Calculated properties

Ir(111)/Ru(0001) (coherent interface, interfacial solute: Mn) (1 solute per 0.77 nm², 1:1 surface unit cell match, twist angle 0°, Ru strain 0.5% and 0.5%) was studied in DFT (r2SCAN) (remark: not checked against measurements; an idealized interface, with no sites tried inside the Ru; the conductor would break within itself first), where its solute free-surface segregation energy, Ir fracture surface vs bulk Ir substitutional site (negative if favourable) equals -0.32 eV.

Cl on O's site next to Ge on Zr's site in monoclinic ZrO2 (P21/c) (in its lowest form at each charge) was studied in hybrid DFT (HSE06) (remark: not checked against measurements), where its ε(+1/-1) − E_VBM at ΔV/V = -1.5% (hydrostatic) equals 3.957 eV, its ε(+1/-1) − E_VBM at ΔV/V = +1.5% (hydrostatic) equals 3.874 eV, its CTL (+1/-1) referenced to the valence band edge, +2% in-plane biaxial strain on (001) equals 3.632 eV, its ε(+1/-1) − E_VBM under [100] uniaxial stress at -1% strain equals 3.947 eV and its ε(+1/-1) − E_VBM under [100] uniaxial stress at +1% strain equals 3.874 eV.

The O_C-O_C associate in cubic diamond (carbon) (charge -1, spin 1/2, about Cs symmetry, nucleus: O with 2 C at 1.38 Å, part of the defect, 2.04 Å from the atom with the most spin) was studied in hybrid DFT (HSE06), where its Fermi contact hyperfine coupling a_iso of ¹⁷O equals -163 MHz, its axial component of the ¹⁷O hyperfine tensor, (A∥ − A_iso)/2 equals -16.2 MHz, its e²qQ/h for ¹⁷O equals -13.0 MHz, its EFG asymmetry (V_xx − V_yy)/V_zz equals 0.72, its Voronoi atomic spin population ρ equals 0.100 electrons and its integrated s spin density inside the atomic PAW sphere equals 0.017 electrons.

Within PBEsol on HSE06 geometries, the Sr_Hf-Sn_Hf associate in monoclinic hafnia (charge -1, spin 1/2, about C1 symmetry, nucleus: O with 3 Hf at 2.05 to 2.12 Å, 2.71 Å from the atom with the most spin) (remark: this charge is never the stable one) is found to have a Fermi contact hyperfine coupling a_iso of ¹⁷O of -3.49 MHz, an axial component of the ¹⁷O hyperfine tensor, (A∥ − A_iso)/2 of -5.32 MHz, an e²qQ/h for ¹⁷O of -0.47 MHz and a Voronoi atomic spin population ρ of 0.033 electrons.

Within PBE0-D3(BJ)/SMD//B3LYP-D4, aqueous Si-N bond cleavage of SiF2-NH in the SiF2NH(SiH2NH)3 ring (silicon nitride cluster model) by HF with H3O⁺ (1 M pre-complexed etchant, +3 explicit H2O, associative route) (remark: this method missed its lab check; the change with temperature is unreliable; another path, with a much lower barrier, may be taken instead; ωB97M-V's Si-N barriers are far below those from measured etch rates) is found to have a lg(k/s⁻¹) per bond from Eyring theory at 80 °C and c(preassociated etchant) = 1 mol/L of 5.9.

Within DD-PBE0 on HSE06 geometries, vanadium at the Si position next to F at the C position in 4H-silicon carbide (4H polytype, charge +2, spin 1, on the hexagonal site of C and the quasi-cubic site of Si, about C1 symmetry, nucleus: Si with 4 C at 1.85 to 1.91 Å, 3.1 Å from the atom with the most spin, mean of 2 alike) is found to have a Voronoi atomic spin population ρ of 0.008 electrons.

The W_Hf-La_Zr associate in ordered Hf0.5Zr0.5O2 (Pc) (polar orthorhombic polymorph, (001) planes occupied alternately by hafnium and zirconium, defect with net charge 0, electron spin 1/2 and symmetry close to C1) was studied in DD-PBE0 on HSE06 geometries, where its summed spin population Σρ(Hf) equals 0.01 electrons, its summed spin population Σρ(La) equals 0.00 electrons, its summed spin population Σρ(O) equals 0.21 electrons, its summed spin population Σρ(W) equals 0.75 electrons and its summed spin population Σρ(Zr) equals 0.03 electrons.

An O atom (bonded to 6 Ti of the surface) of reacted Mo(CO)6 (split into C4MoO4 (on Ti), C (on Ti), O (on Ti) and CO (on Ti)) on bare (0001)-oriented titanium surface (surface coverage 0.84 nm⁻²) was studied in RPBE ΔSCF on r2SCAN+rVV10 geometries (remark: not checked against measurements; other products may be lower), where its core-level shift (CLS) of O 1s, after addition of the surface's pre-adsorption work function, with respect to O bound to C in the free hexacarbonylmolybdenum(0) molecule equals -3.44 eV.

Sc on Ga's site next to a vacancy of N in wurtzite GaN (P63mc) (charge +2, spin 1/2, about Cs symmetry, nucleus: N with 4 Ga at 1.90 to 1.98 Å, 3.73 Å from the atom with the most spin, mean of 4 alike) was studied in PBEsol on HSE06 geometries, where its isotropic ¹⁴N hfcc equals 5.85 MHz, its nitrogen-14 anisotropic hyperfine parameter (A∥ − a)/2 equals 1.68 MHz, its ¹⁴N nuclear quadrupole coupling constant equals 0.66 MHz and its Voronoi atomic spin population ρ equals 0.034 electrons.

a bilayer of PtSSe (S-Pt-Se from the bottom) in AbC BaC stacking (stacking sequence read from the bottom up, capital letters denote anions) was studied in rev-vdW-DF2 (remark: not checked against measurements), where its out-of-plane potential difference (top minus bottom, in vacuum) equals 1065.9 mV, its interlayer C-mode frequency (rigid-layer approximation) equals 20.2 cm^-1 and its ω_LBM (rigid layers) equals 29.5 cm^-1.

Within r2SCAN ΔSCF on HSE06 geometries, a Si atom (bonded to 2 N at 1.78 to 1.82 Å and 2 C at 1.92 to 1.95 Å; 2.5 Å from the defect's centre; 1.3 Å into the 4H-SiC from the interface at the C face (000-1) of 4H-SiC) at an O vacancy (charge 0; 0.6 Å into the amorphous SiO2 from the interface at the C face (000-1) of 4H-SiC) in a stack of SiO2/4H-SiC structure (polar faces) after nitridation (remark: atoms' shifts narrowly missed their lab check; one small model of the interface; a lower structure may be missing; the frozen core made Si's shifts 12% too large in test molecules) is found to have a change in the same atom's Si 2p binding energy on introducing the defect of 0.33 eV.

An O atom (bonded to 3 Ga and 1 Zn; 2.35 Å from the defect) at interstitial H (charge -1; as H on metal; nearest metals In at 1.8 Å, Ga at 2.2 Å, Ga at 2.5 Å, Ga at 2.7 Å and In at 2.8 Å) in amorphous In-Ga-Zn oxide (In:Ga:Zn = 1:4:1) was studied in HSE06 on r2SCAN geometries (remark: such values missed their lab check; a learned potential made the glass; usually not the lowest form at this charge; includes a lasting rearrangement of the glass), where its ¹⁷O quadrupole coupling C_Q (eQV_zz/h) equals -4.16 MHz.

Within r2SCAN with a full core hole, an O atom (of a hydroxyl; neighbours Ga at 1.91 Å (which has 5 O), Zn at 1.93 Å (4 O); H at 0.984 Å; 0.98 Å from the defect) at interstitial H (charge +1; as a hydroxyl; nearest metals Ga at 2.4 Å, Ga at 2.5 Å, Zn at 2.5 Å, Ga at 2.6 Å and Ga at 3.4 Å) in amorphous Ga-Zn oxide (Ga:Zn = 2:1) (remark: such values missed their lab check; a learned potential made the glass; includes a lasting rearrangement of the glass) is found to have a chemical shift of the O K absorption edge onset vs. the same atom with the defect absent of 1.31 eV and a shift in the center of gravity of the O K-edge absorption relative to the same atom without the defect of 1.10 eV.

Within harmonic transition-state theory on rev-vdW-DF2, the reaction Ru(C6H6)(tmm)* → Ru(cyclo[CCHCHCHCHCH])(tmm)* + H* on Ru(0001) precovered with 7.5 CO per nm² (1.59 nm² cell, tmm: trimethylenemethane) (remark: this method missed its lab check on clean surfaces' barriers; may be too fast, as any rise to the separated fragments isn't counted) is found to have a log10 k_f(200 °C) in s⁻¹ of 4.5, a log10 k_f(300 °C) in s⁻¹ of 6.0 and a log10 k_f(400 °C) in s⁻¹ of 7.0.

Within RPBE//r2SCAN+rVV10, the reaction Mg* + 2 F* → Mg vacancy + MgF2(g) at a top Mg atom (originally bonded to 3 O and 3 F) on fluorinated MgO(111), with 13.1 F per nm² (cell area 1.22 nm²) (remark: not checked against measurements) is found to have an energy cost of releasing the etch product from the surface into the gas phase of 5.10 eV.

Within LAK on r2SCAN geometries, a Ga atom (bonded to 4 O; 3.42 Å from the defect) at an O vacancy holding two H (charge +2; as one H on metal and a hydroxyl; the missing O was bonded to 2 Ga and 2 Zn; nearest metals Zn at 1.5 Å, Ga at 1.9 Å, Zn at 2.2 Å, Ga at 2.3 Å and Ga at 3.3 Å) in amorphous In-Ga-Zn oxide (In:Ga:Zn = 1:3:2) (remark: such values missed their lab check; a learned potential made the glass) is found to have a ⁷¹Ga quadrupole coupling C_Q (eQV_zz/h) of 14.4 MHz.

SiH4 adsorbed on the Si-terminated Mo3Si(110) surface pre-covered by 17.7 F nm⁻² (A = 1.35 nm²) was studied in rev-vdW-DF2 (remark: the surface itself rearranges; it may split as it lands), where its total net Bader charge summed over the adsorbate atoms equals 0.02 e, its work-function difference between the surface with and without the adsorbate equals -0.03 eV and its top harmonic vibrational frequency of the adsorbed species equals 2188 cm^-1.

Within LAK on r2SCAN geometries, an O atom (bonded to 1 In and 3 Zn; 3.13 Å from the defect) at an O vacancy with one H 4.2 Å away (charge -1; as H on metal; the missing O was bonded to 1 In and 3 Zn; the metals nearest to the vacant site are Ga at 1.5 Å, In at 1.8 Å, Zn at 2.5 Å, Zn at 2.6 Å and Zn at 3.3 Å) in amorphous In-Ga-Zn oxide (In:Ga:Zn = 1:1:4) (remark: such values missed their lab check; a learned potential made the glass; metals trap two of the electrons, and in HSE06 such forms are almost never as stable as charge +1) is found to have a ¹⁷O quadrupole coupling C_Q (eQV_zz/h) of 2.43 MHz.

Within TASK on r2SCAN+rVV10 geometries, the TiN/o-Hf0.5Zr0.5O2/TiN stack in short circuit ((001)-oriented Pca2_1 film, Ti-terminated (111) electrodes) (8 cation planes thick, ordered alloy, rock-salt TiN strained to fit the film, abrupt single-domain model, polarization counted from cubic fluorite, with Mo in place of the metal of the electrode's first plane at its top interface, at the top electrode) (remark: the same calculation in r2SCAN+rVV10 missed its lab check; includes any change in the interface's bonding) is found to have a ferroelectric modulation of the electron barrier height (polarisation away from minus towards the electrode) of -0.64 eV.

Within DFT (PBEsol), the band of the O-H stretch of weakly hydrogen-bonded OH bonded to three La (the higher in wavenumber of 2 such; one mode per cell) at the reacting site before the step O-HfCl3* + H2O → O-HfCl2(OH)* + HCl (earlier: HfCl4 binds at O-H and loses Cl as HCl) on hydroxylated hexagonal La2O3(0001), with 10.0 OH per nm² (1.2 nm² cell) (remark: one of several forms of this termination) is found to have an average length of the bonds undergoing the stretching vibration of 0.978 Å.

Within r2SCAN+rVV10, the reaction Si-H* + PCl3 → Si-PCl2* + HCl (ligand exchange on a hydrogen-ended surface) on Si(100)-(2×1) with a monolayer of hydrogen (one H on every dimerized Si) (simulation cell of area 1.18 nm²) is found to have a d(P–Si) of the new bond in the product of 2.30 Å.

the reaction CHCCHCHO* → CHCCHCO* + H* on Rh(100) was studied in rev-vdW-DF2 (remark: this method missed its lab check), where its activation energy (E_a) relative to the adsorbed reactant state equals 0.66 eV.

Within r2SCAN on r2SCAN+rVV10 geometries, an O atom (bonded to C, and to Si of the surface; O-C 1.33 Å, O-surface Si 1.71 Å; one of 2 alike) of intact adsorbed dicobalt hexacarbonyl tert-butylacetylene on clean β-Si3N4(0001) surface (surface coverage 0.67 nm⁻²) (remark: the surface is metastable, as it has a lower form; partly dissociated, with a bond stretched by over 18%; at best metastable, as a reacted form is lower; a bond of the surface opens; less sure, as electrons probably drifted into a level that the hole pulls down) is found to have a Bader charge on core-ionised O, counting the hole's positive charge of -0.81 e and a core-hole-induced increase in the adsorbate's Bader electron count (overestimates CT) of 0.34.

Within ωB97M-V/C-PCM//B3LYP-D4, the SiF3-NHSiH3 + H3PO4 reaction in water (Si–N bond breaking, silicon nitride cluster model) (explicit solvation by 2 further H2O, 1 mol dm⁻³ etchant, associative mechanism as an alternative to the lowest route found) (remark: this method missed its lab check; ωB97M-V's Si-N barriers are far below those from measured etch rates) is found to have a Δ‡G at 25 °C (greatest increase from the reactants or any preceding local minimum) of 53.2 kJ/mol.